OH-terminated amorphous HfO2 (6.7 OH nm⁻²), reaction OH* + HCOOH → O2CH* + H2O, in-plane cell area 1.19 nm², pressure of the gas 10 Pa by transition-state theory on r2SCAN+rVV10 (remark: not checked against measurements; an upper limit; one patch of a glass that a learned potential made) → Ea,des of the gaseous product at 250 °C (Arrhenius) 1.07 eV, log₁₀ of the Arrhenius prefactor for desorption of the gaseous reaction product, in s⁻¹, at 250 °C 17.0, log10 of the rate coefficient for desorption of the gaseous product in s⁻¹ at 250 °C 6.7
amorphous Si3N4 with 4.3×10¹⁴ cm⁻² NH2 and 4.3×10¹⁴ cm⁻² NH, reaction [C5H7O2]* + Mo(MeCp)(CO)2(NO) → [C5H7O2]Mo(MeCp)(CO)(NO)* + CO (Mo(MeCp)(CO)2(NO) = dicarbonyl(methylcyclopentadienyl)(nitrosyl)molybdenum) at a full inhibitor layer of acetylacetone (enol) (bound by Hacac + NH2* → C5H7O2* + NH3; 3.4 per nm²), less one molecule per cell,, in-plane cell area 1.16 nm², pressure of the gas 10 Pa by transition-state theory on ωB97M-V//r2SCAN+rVV10 (remark: not checked against measurements; its edge-sharing tetrahedra may be unusually reactive; one patch of a glass that a learned potential made; the slab has a lower form; with estimated vibrations) → Ea,des of the gaseous product at 250 °C (Arrhenius) 0.21 eV, log10 of the rate coefficient for desorption of the gaseous product in s⁻¹ at 250 °C 11.8
amorphous SiO2 with 4.1 OH per nm², reaction OH* + toluidine → C7H8N* + H2O (toluidine = p-toluidine), 1.45 nm² cell, gas at 10 Pa by transition-state theory on ωB97M-V//r2SCAN+rVV10 (remark: not checked against measurements; one patch of a glass that a learned potential made; the slab has a lower form) → Ea,des of the gaseous product at 250 °C (Arrhenius) 0.39 eV, log10 of the rate coefficient for desorption of the gaseous product in s⁻¹ at 250 °C 11.9
OH-terminated amorphous InGaZnO4 (6.9 OH nm⁻²), reaction [C6H6N]* + HfCl4 → Cl* + [C6H6N]HfCl3 at a full inhibitor layer of aniline (bound by aniline + OH* → C6H6N* + H2O; 4.3 per nm²), less one molecule per cell,, in-plane cell area 1.16 nm², pressure of the gas 10 Pa by transition-state theory on rev-vdW-DF2//r2SCAN+rVV10 (remark: not checked against measurements; one patch of a glass that a learned potential made; the separated products may be too high; the slab has a lower form; with estimated vibrations) → Ea,des of the gaseous product at 250 °C (Arrhenius) 0.78 eV, log10 of the rate coefficient for desorption of the gaseous product in s⁻¹ at 250 °C 13.0
OH-terminated amorphous Ta2O5 (4.7 OH nm⁻²), reaction C5H7O2* + H2O → Hacac + OH* at a full inhibitor layer of acetylacetone (enol) (bound by Hacac + OH* → C5H7O2* + H2O; 3.1 per nm²), in-plane cell area 1.27 nm², pressure of the gas 10 Pa by transition-state theory on HSE06-D3(BJ)//r2SCAN+rVV10 (remark: r2SCAN+rVV10 missed its lab check on layers' densities and losses; one patch of a glass that a learned potential made; the slab has a lower form; with estimated vibrations) → Ea,des of the gaseous product at 250 °C (Arrhenius) 1.30 eV, log10 of the rate coefficient for desorption of the gaseous product in s⁻¹ at 250 °C 7.1
OH-terminated amorphous Al2O3 (7.2 OH nm⁻²), reaction O-H* + InCp → O-In* + CpH (InCp = (cyclopentadienyl)indium), in-plane cell area 1.11 nm², pressure of the gas 10 Pa by transition-state theory on HSE06-D3(BJ)//r2SCAN+rVV10 (remark: not checked against measurements; one patch of a glass that a learned potential made; the slab has a lower form) → Ea,des of the gaseous product at 250 °C (Arrhenius) 0.44 eV, log10 of the rate coefficient for desorption of the gaseous product in s⁻¹ at 250 °C 12.0
amorphous WO3 with 4.1 OH per nm² (a model of tungsten's native oxide), reaction O-H* + HfCl4 → O-HfCl3* + HCl at a full inhibitor layer of bis(dimethylamino)dimethylsilane (bound by SiMe2(NMe2)2 + 2 H* → SiC4H13N* + C2H7N; 2.0 per nm²), less one molecule per cell,, 1.46 nm² cell, gas at 10 Pa by transition-state theory on r2SCAN+rVV10 (remark: not checked against measurements; one patch of a glass that a learned potential made; with estimated vibrations) → Ea,des of the gaseous product at 250 °C (Arrhenius) 0.38 eV, log₁₀ of the Arrhenius prefactor for desorption of the gaseous reaction product, in s⁻¹, at 250 °C 15.9, log10 of the rate coefficient for desorption of the gaseous product in s⁻¹ at 250 °C 12.2
Cu2O(100) with 5.6 bridging OH per nm² (a model of copper's native oxide), reaction Ru(chd)(CO)3 → Ru(chd)(CO)2* + CO (Ru(chd)(CO)3 = tricarbonyl(1,3-cyclohexadiene)ruthenium), 1.43 nm² cell, gas at 10 Pa by transition-state theory on optB88-vdW//r2SCAN+rVV10 (remark: not checked against measurements) → Ea,des of the gaseous product at 250 °C (Arrhenius) 0.54 eV, log10 of the rate coefficient for desorption of the gaseous product in s⁻¹ at 250 °C 11.1
amorphous MoO3 with 4.1 OH/nm² (model of the native oxide on Mo), reaction O-H* + Hf(NMe2)4 → O-Hf(NMe2)3* + HNMe2 (Hf(NMe2)4 = tetrakis(dimethylamido)hafnium) at a full inhibitor layer of aniline (bound by aniline + OH* → C6H6N* + H2O; 2.7 per nm²), in-plane cell area 1.46 nm², pressure of the gas 10 Pa by transition-state theory on rev-vdW-DF2//r2SCAN+rVV10 (remark: not checked against measurements; a structure isn't fully relaxed; one patch of a glass that a learned potential made; with estimated vibrations) → Ea,des of the gaseous product at 250 °C (Arrhenius) 0.81 eV, log10 of the rate coefficient for desorption of the gaseous product in s⁻¹ at 250 °C 11.0
OH-terminated amorphous TiO2 (4.1 OH nm⁻²), reaction [C2H5O]* + Ru(tmm)(CO)3 → [C2H5O]Ru(tmm)(CO)2* + CO (Ru(tmm)(CO)3 = tricarbonyl(trimethylenemethane)ruthenium) at a full inhibitor layer of ethanol (bound by EtOH + OH* → C2H5O* + H2O; 4.1 per nm²), less one molecule per cell,, in-plane cell area 1.46 nm², pressure of the gas 10 Pa by transition-state theory on r2SCAN+rVV10 (remark: not checked against measurements; one patch of a glass that a learned potential made; with estimated vibrations) → Ea,des of the gaseous product at 250 °C (Arrhenius) 0.23 eV, log₁₀ of the Arrhenius prefactor for desorption of the gaseous reaction product, in s⁻¹, at 250 °C 14.3, log10 of the rate coefficient for desorption of the gaseous product in s⁻¹ at 250 °C 12.1
hydrogen-terminated 4H-SiC(0001) surface with one H bonded to each topmost Si, reaction Mo(CO)6 → Mo(CO)5* + CO, in-plane cell area 0.98 nm², pressure of the gas 10 Pa by transition-state theory on optB88-vdW//r2SCAN+rVV10 (remark: not checked against measurements; on the hexagonally stacked one of this polytype's two terraces) → Ea,des of the gaseous product at 250 °C (Arrhenius) 0.12 eV, log10 of the rate coefficient for desorption of the gaseous product in s⁻¹ at 250 °C 12.4
bare copper(111), reaction [CH3S]* + Ru(tmm)(CO)3 → [CH3S]Ru(tmm)(CO)2* + CO (Ru(tmm)(CO)3 = tricarbonyl(trimethylenemethane)ruthenium) at a full inhibitor layer of methanethiol (bound by MeSH → CH3S* + ½ H2; 6.1 per nm²), less one molecule per cell,, in-plane cell area 1.48 nm², pressure of the gas 10 Pa by transition-state theory on rev-vdW-DF2//r2SCAN+rVV10 (remark: not checked against measurements; the separated products may be too high; with estimated vibrations) → Ea,des of the gaseous product at 250 °C (Arrhenius) 0.79 eV, log10 of the rate coefficient for desorption of the gaseous product in s⁻¹ at 250 °C 6.4
hydroxylated monoclinic ZrO2(-111) with 4.5 bridging OH nm⁻², reaction O-H* + MoCl5 → O-MoCl4* + HCl at a full inhibitor layer of aniline (bound by aniline + OH* → C6H6N* + H2O; 2.3 per nm²), less one molecule per cell,, in-plane cell area 1.33 nm², pressure of the gas 10 Pa by transition-state theory on HSE06-D3(BJ)//r2SCAN+rVV10 (remark: not checked against measurements; with estimated vibrations) → Ea,des of the gaseous product at 400 °C (Arrhenius) 0.44 eV, log10 of the rate coefficient for desorption of the gaseous product in s⁻¹ at 400 °C 12.2
bare Mo(110), reaction C5H7O2* + H2O → Hacac + OH* at a full inhibitor layer of acetylacetone (enol) (bound by Hacac → C5H7O2* + ½ H2; 3.3 per nm²), 1.54 nm² cell, gas at 10 Pa by transition-state theory on r2SCAN+rVV10 (remark: this method missed its lab check on layers' densities and losses; the reference surface relaxed to a lower form; with estimated vibrations) → Ea,des of the gaseous product at 250 °C (Arrhenius) 1.72 eV, log₁₀ of the Arrhenius prefactor for desorption of the gaseous reaction product, in s⁻¹, at 250 °C 20.8, log10 of the rate coefficient for desorption of the gaseous product in s⁻¹ at 250 °C 4.2
bare (110) face of NiAl, reaction [C6H6N]* + HfCl4 → Cl* + [C6H6N]HfCl3 at a full inhibitor layer of aniline (bound by aniline → C6H6N* + ½ H2; 4.3 per nm²), less one molecule per cell,, in-plane cell area 0.92 nm², pressure of the gas 10 Pa by transition-state theory on r2SCAN+rVV10 (remark: not checked against measurements; with estimated vibrations) → Ea,des of the gaseous product at 250 °C (Arrhenius) 0.98 eV, log₁₀ of the Arrhenius prefactor for desorption of the gaseous reaction product, in s⁻¹, at 250 °C 17.8, log10 of the rate coefficient for desorption of the gaseous product in s⁻¹ at 250 °C 8.4
Si(100)-(2×1) surface with one NH2 and one H per dimer and all NH2 groups aligned on one side of the row, reaction N-H* + SiMe3(NMe2) → N-SiMe3* + HNMe2 (SiMe3(NMe2) = (dimethylamino)trimethylsilane), in-plane cell area 1.18 nm², pressure of the gas 10 Pa by transition-state theory on HSE06-D3(BJ)//r2SCAN+rVV10 (remark: not checked against measurements) → Ea,des of the gaseous product at 250 °C (Arrhenius) 0.33 eV, log10 of the rate coefficient for desorption of the gaseous product in s⁻¹ at 250 °C 12.5